{"compound": "bare monoclinic-phase ZrO2 (-111) substrate", "system": "Ga atom (bonded to 3 C, and to O of the surface) of intact adsorbed GaEt3, adsorbed at an areal density of 0.75/nm²", "method": "PBEsol ΔSCF on r2SCAN+rVV10 geometries", "remark": "not checked against measurements", "core-level Ga 2p3/2 binding-energy shift (relative to Ga bonded to 3 C in gaseous GaEt3) [eV]": -1.84}